First-principles data

r2SCAN meta-GGA predicts that Au2CuInSn (P3m1, #156) has an atomic volume of 20 A^3/atom.

SevenNet-0 (machine-learned potential) predicts that Mg4CdZnO6 (P-3m1, #164) has an incompressibility of 151 GPa.

SevenNet-0 (machine-learned potential) predicts that RuRhPtNi (Pmmm, #47) has an incompressibility of 253 GPa.

r2SCAN meta-GGA gives ordered Ta0.25Nb0.75O2 (Pmmm, #47) (+0.5% (001) biaxial strain) a near-Fermi-level density of states (DOS, window half-width ≈ 0.4 eV) of 0.438 states/eV per atom, an energy difference ΔE with respect to the unstrained lattice of 1.016 meV per atom and an avg. in-plane stress (+ = tension) of 2.912 GPa.

DFT (PBEsol) predicts that Cs2SnGeBr6 (P4/m, #83) (biaxially strained by +2.4% in the (100) plane, cell otherwise fixed) has an average nearest-neighbour interatomic distance of 3.023 Å, a shortest Br–neighbor distance in the first coordination shell of 2.766 Å and a d_max from Br to its first coordination shell of 2.925 Å.

DFT (PBEsol) gives ThZn2 (P6/mmm) a near-Fermi-level density of states (DOS, window half-width ≈ 0.2 eV) of 0.969 states/eV per atom and a mean carrier speed at the Fermi energy of 3.641 10⁵ m/s.

DFT (PBEsol) predicts that TiTaNbN3 (Pmm2) (+1% uniaxial strain along [001]) has a lattice constant a of 2.900 Å, a cell parameter along the b axis of 8.402 Å, a unit cell dimension c of 5.094 Å, a mass density of 9.731 g/cm^3, an average nearest-neighbour interatomic distance of 2.182 Å and a shortest Ta–neighbor distance in the first coordination shell of 2.178 Å.

HSE06 hybrid DFT predicts that GeSi5 (P3m1, #156) has a calculated minimum direct energy gap of 2.171 eV.